Calculated properties

Crystal & System & Theory & Remark & Result \\
\hline
CH3CH2CH2* dissociation to CH3CH2CH* + H* at the (10-15) surface of ruthenium & - & harmonic transition-state theory on r2SCAN+rVV10//rev-vdW-DF2 & the same calculation in rev-vdW-DF2 missed its lab check on barriers & log10 k_fwd (s⁻¹) at 200 °C 8.1; log10 k_fwd (s⁻¹) at 300 °C 9.0; log10 k_fwd (s⁻¹) at 400 °C 9.7; log10 of the backward rate constant in site⁻¹ s⁻¹ at 300 °C and unit coverages 6.3 \\
reaction Rh(acac)3* → Rh(acac)2* + acac* on Rh(111) precovered with 3.8 NH per nm² & 1.57 nm² cell, acac: acetylacetonate & harmonic transition-state theory on optB88-vdW//rev-vdW-DF2 & the same calculation in rev-vdW-DF2 missed its lab check on clean surfaces' barriers; only an estimate, as no saddle converged; may be too fast, as any rise to the separated fragments isn't counted & log10 k_fwd (s⁻¹) at 200 °C 0.3; log10 k_fwd (s⁻¹) at 300 °C 2.6; log10 k_fwd (s⁻¹) at 400 °C 4.2 \\
MoN(CO)* dissociation to Mo(CO)* + N* at the (110) surface of molybdenum & - & harmonic transition-state theory on r2SCAN+rVV10//rev-vdW-DF2 & the same calculation in rev-vdW-DF2 missed its lab check on barriers & log10 k_fwd (s⁻¹) at 200 °C 6.4; log10 k_fwd (s⁻¹) at 300 °C 7.5; log10 k_fwd (s⁻¹) at 400 °C 8.3; log10 of the backward rate constant in site⁻¹ s⁻¹ at 300 °C and unit coverages 11.4 \\